{"formula": "PH3 adsorbed on the amorphous HfO2 surface carrying 6.7 OH per square nanometre", "case": "0.84 intact molecules per nm²", "xc": "RPA+rSE@PBEsol//r2SCAN+rVV10", "remark": "not checked against measurements; one small patch, and a learned potential made the glass", "adsorption energy (negative if bound) [eV]": -0.62}